Calculated properties

| formula | space group | case | method | result |
|---|---|---|---|---|
| BiSmO4 | C2/c, #15 | - | DFT-r2SCAN | VB1–VB2 splitting 0.10 eV |
| PtRh8La3 | R-3m, #166 | - | DFT-r2SCAN | ħω_p 3.61 eV; square root of the mean-square Fermi velocity 3.26 ×10⁵ m/s; interconnect figure of merit ρλ 13.1 ×10⁻¹⁶ Ω m²; lowest plasma frequency ω_p 2.97 eV; plasma frequency along the direction where it is highest 3.90 eV; ρ_0λ along the best axis 11.6 ×10⁻¹⁶ Ω m² |
| Cs2NaBP2 | C2/m | - | r2SCAN+rVV10 shifted to the HSE06 gap | theoretical onset energy in excess of the band gap E_g 0.21 eV; direct absorption edge (α = 10 μm⁻¹) 2.79 eV; direct optical absorption coefficient α at λ = 589 nm 0.00 per μm; ideal solar cell efficiency for a 0.5 μm thick absorber with direct absorption only 8.8 % |
| Ga2ZnCoBa | P4/mmm, #123 | - | DFT-r2SCAN | interband imaginary permittivity ε″ at 3 eV 19; interband imaginary permittivity ε″ at 5 eV 6.2 |
| SbP5 | P21/m, #11 | Mössbauer signal from 121Sb nuclei | DFT-r2SCAN | Sb isomer shift relative to InSb -5.46 mm/s; Sb quadrupole coupling constant 5.05 mm/s; principal EFG component V_zz at the Sb site -11.5 ×10²¹ V/m²; Sb quadrupolar asymmetry parameter η_Q 0.89 |
| Cr2Pd9Cu | P4/mmm | - | DFT-r2SCAN | elastic stiffness constant C11 215 GPa; elastic stiffness constant C12 147 GPa; elastic stiffness constant C13 150 GPa; elastic stiffness constant C33 212 GPa; elastic stiffness constant C44 81.6 GPa; elastic stiffness constant C66 81.4 GPa |
| Ni7Ta | P-6m2, #187 | - | DFT-r2SCAN | bulk modulus B_0 228 GPa |
| GaCuPtRh | F-43m, #216 | - | DFT-r2SCAN | Rh 4d orbital occupancy per atom 8.5; centre of gravity of the occupied Rh 4d states with respect to the Fermi energy -2.29 eV; Pt 5d orbital occupancy per atom 9.1; centre of gravity of the occupied Pt 5d states with respect to the Fermi energy -3.60 eV; Cu 3d orbital occupancy per atom 9.7; centre of gravity of the occupied Cu 3d states with respect to the Fermi energy -2.41 eV |